We ran r²SCAN+U+rVV10 on Cs3Ag2MnCl8 in P-3m1 and found that its Ag 4d partial density of states at the Fermi level per eV per Ag atom is 0.25, its Mn 3d partial density of states at the Fermi level per eV per Mn atom is 0.36 and its Cl 3p partial density of states at the Fermi level per eV per Cl atom is 0.16.
We ran DFT-r2SCAN on the Sr-Mg-Ga-Sn compound Sr2Mg4GaSn3 in P-4m2 and found that its Sr 4d partial density of states at the Fermi level per eV per Sr atom is 0.26, its Ga 4s partial density of states at the Fermi level per eV per Ga atom is 0.16, its Ga 4p partial density of states at the Fermi level per eV per Ga atom is 0.44, its Sn 5s partial density of states at the Fermi level per eV per Sn atom is 0.021 and its Sn 5p partial density of states at the Fermi level per eV per Sn atom is 0.59.
We ran DFT-r2SCAN on the Sr-Y-Zn compound Sr2YZn6 in P6/mmm and found that its Sr 4d partial density of states at the Fermi level per eV per Sr atom is 1.04, its Y 4d partial density of states at the Fermi level per eV per Y atom is 1.61 and its Zn 3d partial density of states at the Fermi level per eV per Zn atom is 0.008.
When La2ScAl2 in P4/mbm is calculated with DFT-r2SCAN, the La 5d partial density of states at the Fermi level per eV per La atom is 1.05, the La 4f partial density of states at the Fermi level per eV per La atom is 0.099, the Sc 3d partial density of states at the Fermi level per eV per Sc atom is 0.99 and the Al 3p partial density of states at the Fermi level per eV per Al atom is 0.91.
When Sc4C2BiS in P-6m2 is calculated with DFT-r2SCAN, the Sc 3d partial density of states at the Fermi level per eV per Sc atom is 0.32, the C 2p partial density of states at the Fermi level per eV per C atom is 0.014, the Bi 6s partial density of states at the Fermi level per eV per Bi atom is 0.011, the Bi 6p partial density of states at the Fermi level per eV per Bi atom is 0.23 and the S 3p partial density of states at the Fermi level per eV per S atom is 0.018.
When barium chromium sulfide (BaCrS3) in Cm is calculated with DFT-r2SCAN, the Ba 5d partial density of states at the Fermi level per eV per Ba atom is 0.11, the Cr 3d partial density of states at the Fermi level per eV per Cr atom is 0.84 and the S 3p partial density of states at the Fermi level per eV per S atom is 0.70.
We ran DFT-r2SCAN on the V-Ag-Au compound VAg2Au8 in P-1 and found that its V 3d partial density of states at the Fermi level per eV per V atom is 1.28, its Ag 4d partial density of states at the Fermi level per eV per Ag atom is 0.047 and its Au 5d partial density of states at the Fermi level per eV per Au atom is 0.074.
We ran DFT-r2SCAN on the Ni-Cu-Ga compound Ni6CuGa3 in P2_1/m and found that its Ni 3d partial density of states at the Fermi level per eV per Ni atom is 0.64, its Cu 3d partial density of states at the Fermi level per eV per Cu atom is 0.15, its Ga 4s partial density of states at the Fermi level per eV per Ga atom is 0.044 and its Ga 4p partial density of states at the Fermi level per eV per Ga atom is 0.21.
We ran DFT-r2SCAN on copper aluminum sulfide (Cu3Al14S24) in Cm and found that its Cu 3d partial density of states at the Fermi level per eV per Cu atom is 0.87, its Al 3p partial density of states at the Fermi level per eV per Al atom is 0.011 and its S 3p partial density of states at the Fermi level per eV per S atom is 0.22.
When cerium gadolinium arsenide (CeGdAs) in I4/mmm is calculated with DFT-r2SCAN, the Ce 5d partial density of states at the Fermi level per eV per Ce atom is 0.52, the Ce 4f partial density of states at the Fermi level per eV per Ce atom is 1.86, the Gd 5d partial density of states at the Fermi level per eV per Gd atom is 0.41, the Gd 4f partial density of states at the Fermi level per eV per Gd atom is 0.027, the As 4s partial density of states at the Fermi level per eV per As atom is 0.006 and the As 4p partial density of states at the Fermi level per eV per As atom is 0.048.
We ran DFT-r2SCAN on the V-Ni-Ga compound VNiGa in P-62m and found that its V 3d partial density of states at the Fermi level per eV per V atom is 1.66, its Ni 3d partial density of states at the Fermi level per eV per Ni atom is 0.83, its Ga 4s partial density of states at the Fermi level per eV per Ga atom is 0.043 and its Ga 4p partial density of states at the Fermi level per eV per Ga atom is 0.20.
We ran DFT-r2SCAN on Co13Ir2 in P-1 and found that its Co 3d partial density of states at the Fermi level per eV per Co atom is 0.63 and its Ir 5d partial density of states at the Fermi level per eV per Ir atom is 0.61.
We ran DFT-r2SCAN on the Ca-Ir-Pt compound Ca4IrPt in C2/c and found that its Ca 3d partial density of states at the Fermi level per eV per Ca atom is 0.29, its Ir 5d partial density of states at the Fermi level per eV per Ir atom is 0.21 and its Pt 5d partial density of states at the Fermi level per eV per Pt atom is 0.075.
We ran DFT-r2SCAN on La2Pd3PtGe4 in P-4m2 and found that its La 5d partial density of states at the Fermi level per eV per La atom is 0.77, its La 4f partial density of states at the Fermi level per eV per La atom is 0.097, its Pd 4d partial density of states at the Fermi level per eV per Pd atom is 0.29, its Pt 5d partial density of states at the Fermi level per eV per Pt atom is 0.51, its Ge 4s partial density of states at the Fermi level per eV per Ge atom is 0.057 and its Ge 4p partial density of states at the Fermi level per eV per Ge atom is 0.47.
When the Ca-La-Zn compound CaLa2Zn2 in Cmcm is calculated with DFT-r2SCAN, the Ca 3d partial density of states at the Fermi level per eV per Ca atom is 0.61, the La 5d partial density of states at the Fermi level per eV per La atom is 1.51, the La 4f partial density of states at the Fermi level per eV per La atom is 0.16 and the Zn 3d partial density of states at the Fermi level per eV per Zn atom is 0.014.
We ran DFT-r2SCAN on LaAg2In2 in I4/mmm and found that its La 5d partial density of states at the Fermi level per eV per La atom is 1.13, its La 4f partial density of states at the Fermi level per eV per La atom is 0.099, its Ag 4d partial density of states at the Fermi level per eV per Ag atom is 0.064, its In 5s partial density of states at the Fermi level per eV per In atom is 0.057 and its In 5p partial density of states at the Fermi level per eV per In atom is 0.55.